DFT results

3C-SiC [F-43m], calcium interstitial defect (Ca_i), in the lowest-energy configuration along its migration path | DFT-HSE06 (remark: a rival form or path lies close; not checked against measurements) | lowest principal value of the elastic dipole (positive if it expands the crystal) (charge +2, Fermi level at the valence band top) 20.1 eV | middle principal value of the elastic dipole (positive if it expands the crystal) (charge +2, Fermi level at the valence band top) 31.1 eV | highest principal value of the elastic dipole (positive if it expands the crystal) (charge +2, Fermi level at the valence band top) 38.7 eV
bixbyite In2O3 [Ia-3], oxygen vacancy defect neighboring a sulfur-for-oxygen substitution (VO–SO), in the lowest-energy configuration along its migration path | DFT-PBEsol (remark: a rival form or path lies close; not checked against measurements) | lowest principal value of the elastic dipole (positive if it expands the crystal) (charge +2, Fermi level at the valence band top) 3.9 eV | middle principal value of the elastic dipole (positive if it expands the crystal) (charge +2, Fermi level at the valence band top) 11.3 eV | highest principal value of the elastic dipole (positive if it expands the crystal) (charge +2, Fermi level at the valence band top) 18.9 eV